Compound & Space group & Functional & Formation energy [eV per atom] & observed \\
\hline
Zr5Rh6Zn & Immm & r2SCAN meta-GGA & -0.8 & - \\
V$_3$LaO$_9$ & C222$_1$ & r2SCAN meta-GGA & -2.8 & - \\
ZnFeHf$_2$ & P4/mmm & r2SCAN meta-GGA & -0.2 & - \\
Sc$_2$O$_3$ & Pna2$_1$ & r2SCAN meta-GGA & -3.8 & Sc2O3 (Mn2O3 type, Ia-3): formation enthalpy -1908.6 kJ/mol (298 K) \\